Calculated properties

Crystal & Case & Functional & Remark & Result \\
\hline
H$_{3}$O⁺-assisted hydrolysis of Hf(OH)F$_{2}$–OHf(OH)$_{3}$ (a cluster mimicking HfO$_{2}$) at the Hf–O bond in water & reactants plus 3 explicit H2O, etchant conc. 1 M, hydrolysis route & ωB97M-V/SMD//B3LYP-D4 & this method missed its lab check; the metal has fewer neighbors than in many solids, so may react far more easily than its film; the metal may hold too few waters; ωB97M-V's barriers on metals are below measured ones; forms with a further bridge, which can be much lower, were left out & gas-phase electronic part of the Gibbs energy barrier at 25 °C 55.9 kJ/mol; continuum solvation part of the Gibbs energy barrier at 25 °C 14.2 kJ/mol; zero-point part of the Gibbs energy barrier at 25 °C -2.0 kJ/mol; thermal enthalpy part of the Gibbs energy barrier at 25 °C -2.4 kJ/mol; entropic (-TΔS) part of the Gibbs energy barrier at 25 °C 4.0 kJ/mol \\
gallium on the aluminum site near the Al$_{2}$O$_{3}$/GaN(0001) interface & amorphous Al$_{2}$O$_{3}$ on GaN(000$\bar{1}$) (N face), interface no. 2, 1.1 Å from the interface into the Al$_{2}$O$_{3}$, nearest neighbours 1 N + 4 O & HSE06 & one site in one model & net spin moment (charge state +1) 1 μB; length of the Ga atom's shortest bond, to O (charge state +1) 1.843 Å; intrinsic atomic orbital (IAO) charge of the Ga atom (charge state +1) 1.16 e; largest Hirshfeld spin of one atom, on N (charge state +1) 0.71 μB \\